Computed values

GGA-PBE run on La3Si2N3O4 (space group I-4m2) finished: conduction-band effective mass = 0.53 m_e
GGA-PBEsol run on CdSnSi2O7 (space group C2) finished: conduction-band effective mass = 0.36 m_e
GGA-PBE run on Al3P2As (space group P3m1) finished: conduction-band effective mass = 0.33 m_e
rev-vdW-DF2 run on AlBN2 (space group Amm2), at 1 GPa (remark: doubtful) finished: conduction-band effective mass = 0.51 m_e
GGA-PBEsol run on LiCoOSe (space group R3m) finished: conduction-band effective mass = 1.90 m_e
GGA-PBE run on Li2GeS3 (lithium metathiogermanate) (space group Cc), +1.12% shear strain between [001] and [010] (remark: doubtful) finished: conduction-band effective mass = 0.63 m_e
GGA-PBEsol run on In2GaP3 (space group P3m1), +1.5% biaxial strain in the (0001) plane, other dimensions held finished: conduction-band effective mass = 0.06 m_e
GGA-PBEsol run on MgZnSi2O6 (space group R3), -1.2% uniaxial strain along [11-20] finished: conduction-band effective mass = 0.39 m_e
GGA-PBE run on NbOBrI, isolated sheet, +0.75% biaxial strain in its plane finished: conduction-band effective mass = 0.70 m_e
GGA-PBE run on alpha-lithium aluminate, at 6 GPa finished: conduction-band effective mass = 0.53 m_e
r²SCAN run on MgTiO3 (space group C2/m) (remark: doubtful) finished: conduction-band effective mass = 1.57 m_e
GGA-PBE run on Al5As3Sb2 (space group C2) (remark: doubtful) finished: conduction-band effective mass = 0.34 m_e
GGA-PBE run on chalcopyrite MgSiP2 (space group I-42d), +3% biaxial strain in the (001) plane, other dimensions held finished: conduction-band effective mass = 0.37 m_e
GGA-PBEsol run on Mg3CdZn2O6 (space group Cm) finished: conduction-band effective mass = 0.25 m_e
GGA-PBEsol run on BaB2ZrO6 (space group R-3), -2% biaxial strain in the (0001) plane (remark: doubtful) finished: conduction-band effective mass = 1.66 m_e
GGA-PBEsol run on LuTaO4 (space group P-4m2) (remark: doubtful) finished: conduction-band effective mass = 0.62 m_e
GGA-PBEsol run on YLuTa2O8 (space group P2), +3% biaxial strain in the (001) plane, other dimensions held finished: conduction-band effective mass = 2.10 m_e
GGA-PBE run on SiGe (space group P3m1) finished: conduction-band effective mass = 0.28 m_e
RPBE run on Cd4Zn4Te7Se (space group P3m1) finished: conduction-band effective mass = 0.09 m_e
TPSS run on Pb2CdAs2 (space group Cmc21), +4.5% shear strain between [100] and [001] finished: conduction-band effective mass = 0.36 m_e
r²SCAN run on In2GaAlS5O (space group Cm), -3.6% uniaxial strain along [010] finished: conduction-band effective mass = 0.21 m_e
GGA-PBEsol run on Zr3Hf2O10 (space group C2/m) finished: conduction-band effective mass = 0.83 m_e
GGA-PBEsol run on Cu2InAlO4 (space group P2/m) finished: conduction-band effective mass = 0.57 m_e
GGA-PBEsol run on Cu2ZnHfS4 (space group I-4) finished: conduction-band effective mass = 0.57 m_e
LDA run on Al3B4N7 (space group Cm), at 4 GPa finished: conduction-band effective mass = 0.56 m_e
GGA-PBEsol run on LiZnNbO4 (lithium zinc niobate) (space group P4122), +1.6% uniaxial strain along [001], other dimensions held finished: conduction-band effective mass = 0.89 m_e
GGA-PBE run on SnPbSSe, sheet, +1.5% biaxial strain in its plane finished: conduction-band effective mass = 0.14 m_e
LAK run on Sr2LaRuO6 (space group R-3) finished: conduction-band effective mass = 0.98 m_e
revPBE+SOC run on Al4PAs2Sb (space group P3m1) finished: conduction-band effective mass = 0.19 m_e
GGA-PBEsol run on A-type scandium oxide finished: conduction-band effective mass = 0.92 m_e
GGA-PBE run on Al3As2Sb (space group I-4m2) (remark: doubtful) finished: conduction-band effective mass = 0.14 m_e
GGA-PBE run on Li4Hf2SiGeO10 (space group P-4m2) finished: conduction-band effective mass = 0.72 m_e